PET-MAD-S 1.6 (machine-learned potential) run on ordered Hf0.5Zr0.5NbSn [I4mm, no. 107], Al atom occupying a Sn lattice site (next to 4 Hf, 4 Nb and 1 Zr), 1 out of 10 finished: substitution energy = 0.04 eV
PBEsol run on YPt2Ge2 [Cmme, no. 67], Pb atom occupying a Ge lattice site (4-fold site), 1 out of 12 finished: substitution energy = 1.41 eV
r2SCAN-L run on ordered Mg0.75Cd0.25Se [P-43m, no. 215], P atom occupying a Se lattice site, 1 out of 16 (remark: doubtful: it includes the strain energy of another functional's geometry) finished: substitution energy = 2.93 eV
PET-OMAD-S (machine-learned potential) run on ScAuGa [P-6m2], Cd substituting for Ga, 1 in 12 finished: substitution energy = 1.14 eV
r2SCAN+D3(BJ) run on Rb2ZrCl4Br2 [C2/m, no. 12], In atom occupying a Zr lattice site, 1 out of 4 finished: substitution energy = 5.69 eV
PBEsol run on Ba4Ta2O9 [P63/m], P substituting for O (4-fold site), 1 in 18 finished: substitution energy = 5.40 eV
HSE06 run on Y3AlC3 [Pmma, no. 51], Ga atom occupying an Al lattice site, 1 out of 4 finished: substitution energy = -0.09 eV
PBEsol run on rutile PbO2, S atom occupying an O lattice site, 1 out of 16 finished: substitution energy = 2.20 eV